Relaxed structures from a DFT study of the In vacancy at the P core of the 30° Shockley partial in InP (F-43m)

They can include metastable forms and reference structures, such as a clean host or a free molecule. Learned potentials proposed many of the starting structures, and made any amorphous part.

The defect in the dipole's cell (In287P288, charge -2, net moment 1 μB), relaxed in r2SCAN:
575
Lattice="22.3452 -20.4671 0.9988 21.172 20.4671 -0.9253 0 0 16.707" pbc="T T T"
P 13.008 9.784 -0.423
In 27.539 7.21 -0.254
In 15.434 10.623 -0.289
In 29.902 10.633 -0.329
P 15.473 13.189 -0.254
P 17.869 6.359 -0.249
P 25.133 6.366 -0.199
In 20.285 7.205 -0.204
P 20.279 9.767 -0.212
P 27.506 9.765 -0.249
In 22.692 10.621 -0.202
P 22.708 13.18 -0.156
In 17.897 14.039 -0.172
In 25.116 14.038 -0.186
P 17.978 16.598 -0.074
P 25.157 16.593 -0.095
In 20.404 17.467 -0.048
P 13.215 -0.534 0.053
In 27.992 -2.981 0.225
In 13.515 -3.027 0.328
P 32.979 -3.738 0.363
In 11.17 -6.587 0.509
In 32.953 -6.321 0.475
P 8.729 -7.301 0.644
P 11.213 -4.092 0.554
In 6.382 -2.993 0.766
In 35.422 -2.929 0.848
P 6.45 -0.434 0.885
In 4.112 0.465 0.997
P 42.978 -0.441 1.107
In 40.582 0.422 1.173
P 4.429 3.004 1.247
P 35.627 -0.396 1.283
In 6.895 3.819 1.295
P 6.933 6.383 1.413
In 35.929 3.883 1.522
P 35.97 6.433 1.565
In 9.381 7.185 1.579
In 11.799 10.666 1.646
P 11.864 2.894 1.685
P 33.522 3.123 1.691
P 14.23 6.362 1.734
In 31.142 7.279 1.709
P 31.127 9.822 1.743
P 9.946 -0.705 1.826
In 14.267 3.79 1.798
P 28.756 6.38 1.829
In 16.649 7.208 1.829
P 16.651 9.774 1.812
In 26.303 10.614 1.847
P 19.141 2.963 1.918
P 26.417 2.965 1.948
In 21.556 3.802 1.948
In 28.817 3.82 1.885
P 21.506 6.361 1.891
In 23.917 7.209 1.888
P 23.895 9.766 1.885
In 19.069 10.622 1.874
P 19.098 13.184 1.919
P 26.299 13.167 1.892
In 21.513 14.041 1.94
P 31.264 -0.453 1.973
P 21.581 16.6 2.038
In 23.997 17.469 2.014
P 16.823 -0.432 2.08
P 24.159 -0.445 2.091
In 19.244 0.409 2.077
In 26.559 0.411 2.06
P 21.918 -3.839 2.25
In 12.226 0.388 2.186
P 19.538 -17.485 2.302
In 21.948 -16.622 2.252
P 22.012 -14.063 2.337
In 24.432 -13.215 2.338
In 21.989 -6.392 2.332
P 29.232 -3.837 2.347
In 17.07 -2.973 2.286
In 24.33 -2.996 2.257
In 33.511 0.656 2.332
In 17.201 -13.193 2.402
P 24.448 -10.654 2.368
P 17.2 -10.641 2.432
In 19.608 -9.794 2.376
In 26.872 -9.811 2.408
P 19.579 -7.24 2.355
P 26.857 -7.249 2.376
In 29.28 -6.396 2.45
P 14.694 -3.866 2.43
In 31.653 -2.951 2.387
P 31.732 -10.693 2.545
In 14.745 -6.412 2.461
In 12.375 -9.832 2.583
P 12.354 -7.291 2.635
P 34.167 -7.22 2.59
In 9.973 -3.166 2.56
In 7.528 -6.452 2.742
In 36.603 -6.403 2.821
P 7.551 -3.911 2.817
P 36.666 -3.841 2.918
In 7.821 0.408 2.879
In 39.115 -3.011 3.021
P 3.002 -0.438 3.107
P 39.38 -0.461 3.243
In 0.612 0.432 3.166
In 36.988 0.372 3.354
P 8.131 2.924 3.388
P 37.102 2.956 3.575
In 10.6 3.713 3.715
P 10.582 6.305 3.708
In 34.775 7.261 3.674
In 32.377 3.981 3.808
P 32.343 6.508 3.801
In 13.001 7.199 3.807
P 13.006 9.781 3.756
In 29.924 10.65 3.845
P 15.509 2.961 3.937
P 17.877 6.367 3.934
In 27.547 7.229 3.919
P 27.521 9.784 3.926
In 15.431 10.628 3.89
P 15.461 13.196 3.923
P 22.795 2.965 4.043
P 30.031 2.965 3.961
In 17.929 3.805 4.003
In 25.198 3.814 4.027
P 25.142 6.372 3.973
In 20.294 7.212 3.976
P 20.283 9.773 3.965
In 22.696 10.626 3.976
P 22.716 13.187 4.021
In 17.886 14.037 4.009
In 25.127 14.047 3.994
In 30.117 0.386 4.099
P 17.955 16.597 4.116
P 25.193 16.608 4.082
In 20.378 17.462 4.135
P 27.725 -0.451 4.184
P 20.533 -0.438 4.155
In 15.652 0.411 4.204
In 22.933 0.411 4.158
P 23.142 -17.476 4.339
In 25.568 -16.616 4.339
In 20.701 -2.987 4.33
In 18.323 -16.631 4.399
P 25.637 -14.057 4.431
In 20.801 -13.211 4.43
P 23.206 -7.244 4.428
In 18.37 -6.392 4.445
P 18.304 -3.839 4.365
P 25.559 -3.847 4.365
In 27.977 -2.994 4.408
P 13.229 -0.441 4.408
P 18.391 -14.068 4.478
In 28.068 -13.215 4.49
P 20.813 -10.652 4.462
P 28.095 -10.648 4.508
In 16.002 -9.803 4.536
In 23.228 -9.802 4.452
P 15.973 -7.256 4.532
In 25.625 -6.403 4.452
P 32.993 -3.728 4.537
In 13.48 -2.986 4.5
P 13.603 -10.666 4.64
In 30.527 -9.801 4.612
P 30.535 -7.223 4.556
In 32.956 -6.314 4.648
In 11.126 -6.383 4.707
P 8.735 -7.269 4.82
P 11.076 -3.806 4.759
In 6.442 -3.009 4.942
In 35.463 -2.972 5.019
P 6.725 -0.448 5.057
In 33.595 0.649 5.133
In 4.296 0.427 5.163
P 42.901 -0.444 5.299
In 40.509 0.425 5.376
P 4.45 2.984 5.418
P 35.845 -0.472 5.487
In 6.896 3.814 5.47
P 6.935 6.381 5.58
In 35.955 3.89 5.683
P 35.98 6.438 5.751
In 9.373 7.201 5.768
In 11.798 10.671 5.824
P 11.832 2.886 5.913
P 33.565 3.1 5.865
P 14.225 6.354 5.925
In 31.137 7.293 5.908
P 31.129 9.833 5.926
In 14.266 3.781 6.008
In 28.806 3.827 6.027
P 28.753 6.387 6.002
In 16.649 7.207 6.011
P 16.648 9.773 5.987
In 26.312 10.619 6.024
P 19.181 2.972 6.105
P 26.408 2.968 6.121
In 21.588 3.816 6.13
P 21.522 6.373 6.069
In 23.931 7.217 6.063
P 23.903 9.773 6.061
In 19.069 10.62 6.051
P 19.099 13.182 6.093
P 26.305 13.173 6.073
In 21.514 14.041 6.115
P 31.465 -0.381 6.176
In 19.355 0.42 6.245
P 21.583 16.601 6.205
In 23.996 17.477 6.18
P 16.969 -0.442 6.251
P 24.129 -0.446 6.273
In 26.521 0.413 6.255
In 21.932 -16.618 6.431
P 21.917 -3.838 6.433
In 24.327 -2.995 6.437
P 19.52 -17.483 6.479
P 22.005 -14.059 6.514
In 24.422 -13.201 6.515
P 24.448 -10.642 6.543
P 19.578 -7.238 6.539
In 21.988 -6.393 6.513
P 29.256 -3.811 6.519
In 17.099 -2.99 6.451
In 17.21 -13.192 6.582
P 17.205 -10.64 6.622
In 19.612 -9.792 6.557
In 26.872 -9.797 6.587
P 26.865 -7.235 6.552
In 14.763 -6.411 6.623
In 29.29 -6.375 6.622
P 14.713 -3.863 6.558
In 31.681 -2.906 6.562
In 12.113 0.409 6.59
P 31.73 -10.685 6.721
In 12.379 -9.832 6.724
P 12.368 -7.29 6.735
P 34.165 -7.217 6.766
In 7.537 -6.45 6.93
In 36.6 -6.405 7.012
P 7.539 -3.906 7.034
In 9.942 -3.102 6.972
P 36.655 -3.845 7.126
In 39.097 -2.996 7.211
P 3.014 -0.428 7.22
In 0.622 0.434 7.294
In 7.697 0.448 7.277
P 39.325 -0.443 7.468
In 36.931 0.449 7.608
P 8.101 2.972 7.584
P 9.948 -0.626 7.779
P 37.105 3.004 7.766
P 10.575 6.325 7.887
In 34.762 7.28 7.852
P 13.007 9.792 7.933
In 10.587 3.735 7.959
In 32.362 3.9 7.956
P 32.352 6.454 7.969
In 12.996 7.212 7.995
In 29.914 10.646 8.027
P 15.55 2.973 8.117
P 29.994 3 8.127
P 17.892 6.386 8.111
In 27.547 7.219 8.1
P 20.288 9.781 8.143
P 27.517 9.775 8.105
In 15.436 10.628 8.07
P 15.473 13.193 8.1
In 30.167 0.452 8.205
P 22.807 2.968 8.231
In 17.957 3.828 8.18
In 25.21 3.818 8.211
P 25.141 6.374 8.155
In 20.307 7.223 8.153
In 22.7 10.628 8.153
P 22.71 13.186 8.199
In 17.898 14.04 8.184
In 25.118 14.04 8.172
P 27.771 -0.433 8.331
P 17.977 16.6 8.283
P 25.149 16.594 8.261
In 20.404 17.469 8.313
P 20.539 -0.432 8.37
In 15.856 0.434 8.361
In 22.936 0.413 8.358
P 23.143 -17.475 8.506
In 25.569 -16.615 8.504
P 25.57 -3.836 8.541
In 20.697 -2.983 8.513
P 13.522 -0.469 8.511
In 18.337 -16.621 8.587
P 25.635 -14.055 8.597
In 20.806 -13.206 8.613
P 20.821 -10.647 8.642
In 23.234 -9.797 8.633
P 23.213 -7.239 8.606
In 18.362 -6.388 8.629
In 25.631 -6.393 8.629
P 18.297 -3.836 8.554
In 27.99 -2.978 8.577
P 18.398 -14.061 8.66
In 28.067 -13.22 8.663
P 28.093 -10.651 8.681
In 15.987 -9.792 8.716
P 15.956 -7.24 8.719
P 30.529 -7.216 8.73
P 32.979 -3.735 8.715
In 13.566 -3.018 8.677
P 13.577 -10.633 8.822
In 30.519 -9.791 8.785
In 32.953 -6.317 8.826
In 11.188 -6.554 8.872
P 11.241 -4.043 8.904
P 8.747 -7.282 8.998
In 6.37 -2.995 9.13
In 35.422 -2.928 9.201
P 6.423 -0.436 9.284
In 4.09 0.471 9.374
P 42.98 -0.44 9.474
In 40.584 0.422 9.532
P 35.626 -0.395 9.636
P 4.419 3.01 9.6
In 6.882 3.832 9.673
P 6.926 6.397 9.764
In 35.929 3.882 9.876
P 35.973 6.432 9.921
In 9.364 7.228 9.944
P 10.029 -0.618 10.022
P 33.523 3.124 10.045
In 11.799 10.679 10.002
P 11.884 2.91 10.072
P 14.241 6.382 10.097
In 31.146 7.291 10.064
P 31.134 9.836 10.1
In 14.286 3.81 10.181
In 28.82 3.827 10.241
P 21.524 6.379 10.248
P 28.761 6.387 10.184
In 16.659 7.222 10.191
In 23.933 7.224 10.244
P 16.658 9.786 10.168
P 23.909 9.782 10.239
In 19.076 10.631 10.231
In 26.318 10.632 10.201
P 26.32 13.187 10.244
P 31.261 -0.451 10.326
P 19.179 2.979 10.29
P 26.421 2.97 10.305
In 21.585 3.821 10.309
P 19.104 13.192 10.275
In 21.52 14.047 10.298
In 26.564 0.415 10.417
P 21.59 16.606 10.396
In 24.007 17.476 10.379
P 16.963 -0.423 10.502
P 24.164 -0.44 10.454
In 19.343 0.428 10.464
In 21.945 -16.621 10.61
P 21.922 -3.835 10.611
In 17.091 -2.971 10.643
In 24.333 -2.991 10.614
In 12.332 0.394 10.603
P 19.537 -17.485 10.657
P 22.012 -14.062 10.692
In 24.431 -13.212 10.697
P 24.448 -10.651 10.723
In 19.611 -9.792 10.732
P 19.582 -7.238 10.714
P 26.856 -7.245 10.73
In 21.991 -6.389 10.689
P 29.23 -3.834 10.7
In 31.651 -2.949 10.74
In 33.509 0.657 10.684
In 17.204 -13.193 10.758
P 17.204 -10.641 10.791
In 26.871 -9.807 10.765
In 14.752 -6.378 10.819
In 29.279 -6.393 10.803
P 14.706 -3.833 10.797
P 31.726 -10.661 10.892
In 12.377 -9.803 10.941
P 34.168 -7.209 10.942
In 9.994 -3.068 10.896
P 12.36 -7.257 10.999
In 7.55 -6.423 11.097
In 36.604 -6.398 11.177
P 7.585 -3.877 11.162
In 7.89 0.451 11.201
P 36.667 -3.837 11.272
In 39.116 -3.01 11.377
P 3.015 -0.433 11.492
In 0.621 0.433 11.535
P 39.378 -0.46 11.599
In 36.986 0.372 11.708
P 8.181 2.962 11.719
P 37.103 2.956 11.929
P 10.58 6.357 12.036
In 34.775 7.268 12.026
P 13.012 9.801 12.108
In 10.676 3.769 12.164
In 32.378 3.984 12.161
P 32.345 6.511 12.155
In 12.999 7.221 12.17
In 15.435 10.638 12.247
In 29.933 10.676 12.201
P 15.515 2.966 12.294
P 30.032 2.967 12.315
P 17.886 6.375 12.288
P 25.149 6.38 12.33
In 20.298 7.22 12.331
In 27.553 7.241 12.274
P 20.292 9.782 12.319
P 27.531 9.798 12.281
In 22.705 10.637 12.331
P 15.465 13.205 12.278
In 25.145 14.062 12.348
P 22.804 2.97 12.407
In 17.915 3.81 12.358
In 25.205 3.822 12.386
P 22.732 13.198 12.374
In 17.89 14.042 12.365
P 25.231 16.623 12.436
P 27.726 -0.45 12.543
In 15.573 0.39 12.514
In 22.951 0.416 12.534
In 30.117 0.387 12.455
P 17.959 16.601 12.471
In 20.383 17.464 12.491
P 20.559 -0.434 12.556
P 23.143 -17.473 12.694
In 25.569 -16.617 12.7
P 18.303 -3.836 12.734
P 25.56 -3.846 12.723
In 20.7 -2.985 12.692
In 18.324 -16.63 12.755
P 18.393 -14.068 12.833
P 25.64 -14.056 12.787
In 20.802 -13.21 12.787
P 20.815 -10.65 12.819
In 23.23 -9.801 12.808
P 23.207 -7.243 12.785
In 18.37 -6.384 12.804
In 25.626 -6.402 12.808
In 27.979 -2.993 12.764
In 13.491 -2.796 12.836
In 28.072 -13.214 12.854
P 28.097 -10.646 12.863
In 16.001 -9.79 12.89
P 15.971 -7.244 12.887
P 30.535 -7.217 12.911
P 32.993 -3.725 12.89
P 13.175 -0.287 12.891
P 13.604 -10.658 12.989
In 30.526 -9.794 12.972
In 32.957 -6.31 13.003
In 11.129 -6.297 13.061
P 11.095 -3.716 13.105
P 8.753 -7.24 13.175
In 6.486 -2.978 13.3
In 35.462 -2.97 13.373
P 6.83 -0.425 13.415
In 4.372 0.425 13.525
In 33.594 0.649 13.484
P 42.899 -0.443 13.657
In 40.508 0.426 13.731
P 35.843 -0.471 13.84
P 4.467 2.985 13.766
In 6.921 3.796 13.808
P 6.951 6.371 13.931
In 35.954 3.892 14.035
P 35.98 6.439 14.101
In 9.39 7.201 14.123
P 11.799 2.65 14.154
P 33.566 3.1 14.217
In 11.799 10.674 14.179
In 14.101 3.728 14.303
P 14.217 6.33 14.263
In 31.137 7.296 14.26
P 16.649 9.767 14.339
P 31.128 9.837 14.278
In 28.807 3.829 14.382
P 21.519 6.371 14.423
P 28.754 6.388 14.355
In 16.627 7.194 14.358
In 23.928 7.219 14.417
P 23.908 9.778 14.414
In 19.067 10.618 14.404
In 26.316 10.632 14.377
P 19.104 13.181 14.446
P 26.323 13.188 14.427
P 31.466 -0.382 14.53
P 19.164 2.969 14.459
P 26.41 2.968 14.478
In 21.571 3.812 14.485
In 21.519 14.043 14.467
In 24.012 17.478 14.528
P 16.907 -0.438 14.594
P 24.135 -0.447 14.645
In 19.294 0.415 14.611
In 26.525 0.413 14.617
P 21.595 16.602 14.557
P 19.522 -17.481 14.834
In 21.935 -16.618 14.788
P 21.916 -3.839 14.794
In 17.059 -2.979 14.806
In 24.326 -2.997 14.796
P 22.007 -14.059 14.869
In 17.209 -13.189 14.934
In 24.426 -13.203 14.872
P 24.451 -10.643 14.899
In 19.611 -9.79 14.912
In 26.876 -9.8 14.944
P 19.577 -7.237 14.897
P 26.867 -7.237 14.907
In 21.987 -6.393 14.87
P 14.671 -3.836 14.894
P 29.258 -3.813 14.875
In 31.682 -2.907 14.917
P 17.204 -10.637 14.973
In 14.748 -6.376 14.967
In 29.292 -6.377 14.98
P 31.732 -10.681 15.077
In 12.376 -9.818 15.067
P 12.359 -7.277 15.073
P 34.165 -7.213 15.121
In 7.555 -6.413 15.282
In 9.998 -2.981 15.35
In 36.601 -6.403 15.366
P 7.593 -3.867 15.391
P 36.655 -3.844 15.48
In 39.096 -2.995 15.564
P 3.033 -0.427 15.555
In 0.637 0.435 15.64
In 7.883 0.433 15.652
P 39.321 -0.443 15.82
P 8.125 2.974 15.926
In 36.928 0.45 15.961
P 37.104 3.006 16.119
In 10.652 3.668 16.132
P 10.586 6.287 16.231
In 34.761 7.279 16.201
P 10.171 -0.569 16.328
In 32.363 3.899 16.308
P 32.352 6.452 16.32
In 12.991 7.199 16.322
P 15.47 2.952 16.42
P 29.995 2.999 16.48
In 17.885 3.792 16.514
In 15.587 0.392 16.612
In 30.171 0.451 16.56
P 22.793 2.961 16.583
In 25.199 3.81 16.564
P 20.505 -0.437 16.724
P 27.777 -0.436 16.688
In 22.908 0.407 16.715
P 23.154 -17.475 16.858
In 18.336 -16.621 16.94
In 25.584 -16.62 16.854
P 18.277 -3.833 16.905
P 25.572 -3.839 16.895
In 20.679 -2.987 16.865
P 18.397 -14.061 17.012
P 25.643 -14.06 16.951
In 20.805 -13.207 16.965
In 28.08 -13.232 17.01
P 28.098 -10.66 17.037
P 20.82 -10.649 16.994
In 23.234 -9.799 16.986
P 23.214 -7.242 16.96
In 18.352 -6.384 16.982
In 25.632 -6.396 16.983
In 15.982 -9.788 17.064
In 30.526 -9.803 17.146
P 15.946 -7.236 17.058
P 30.531 -7.225 17.089
P 13.574 -10.635 17.164
